Simulation summary

We ran hybrid DFT (HSE06) on monoclinic BaSi2O5 [P2_1/c] and found that its calculated smallest direct band-gap energy Eg,dir is 6.56 eV.

When orthorhombic Ge4TeSe3 [Pmn2_1] is calculated with hybrid DFT (HSE06), the calculated smallest direct band-gap energy Eg,dir is 0.96 eV and the calculated band gap with SOC is 0.81 eV.